Simulation summary

DFT (r2SCAN) gives CaCoSn2 (Cmcm) a log moment slope with log volume of 8.42 and a hydrostatic bulk modulus of 56.1 GPa.

DFT (r2SCAN) predicts that Mn4InGeC2 (P-6m2) has a log moment slope with log volume of 1.30 and a hydrostatic bulk modulus of 138 GPa.

DFT (r2SCAN) gives YMgZr2Ir4 (R-3m) a log moment slope with log volume of 3.59 and a hydrostatic bulk modulus of 176 GPa.

DFT (r2SCAN) predicts that Fe11Ge5 (P4/mmm) has a log moment slope with log volume of 0.59 and a hydrostatic bulk modulus of 152 GPa.

r2SCAN+U predicts that Ag7FeF12 (R-3) has a log moment slope with log volume of 0.02 and a hydrostatic bulk modulus of 55.0 GPa.

DFT (r2SCAN) predicts that BaSrCa2Pd (P4/mmm) has a log moment slope with log volume of 0.22 and a hydrostatic bulk modulus of 22.0 GPa.

DFT (r2SCAN) predicts that VW2Cr3 (P4/mmm) has a log moment slope with log volume of 6.10 and a hydrostatic bulk modulus of 228 GPa.

DFT (r2SCAN) predicts that Ta2Co3Rh3 (Pmmm) has a log moment slope with log volume of 1.67 and a hydrostatic bulk modulus of 227 GPa.

DFT (r2SCAN) gives Ti3CoIr2Ga2Al (Amm2) a log moment slope with log volume of 3.34 and a hydrostatic bulk modulus of 186 GPa.

DFT (r2SCAN) predicts that Cu2MnSbS4 (I-42m) has a log moment slope with log volume of 0.50 and a hydrostatic bulk modulus of 67.4 GPa.

DFT (r2SCAN) gives RhOF (P2_1) a log moment slope with log volume of 0.71 and a hydrostatic bulk modulus of 139 GPa.

DFT (r2SCAN) predicts that Ti3NiAl3Si2 (P-62m) has a log moment slope with log volume of 2.51 and a hydrostatic bulk modulus of 142 GPa.

DFT (r2SCAN) predicts that Zr5MnSb3 (P-62m) has a log moment slope with log volume of 0.98 and a hydrostatic bulk modulus of 114 GPa.

DFT (r2SCAN) predicts that Cu2RhF6 (Pnnm) has a log moment slope with log volume of -0.25 and a hydrostatic bulk modulus of 36.9 GPa.

DFT (r2SCAN) predicts that ZrMnP (Pnma) has a log moment slope with log volume of 1.89 and a hydrostatic bulk modulus of 155 GPa.

DFT (r2SCAN) gives Sr4CaYCu4Ga2O14 (C2) a log moment slope with log volume of 1.27 and a hydrostatic bulk modulus of 125 GPa.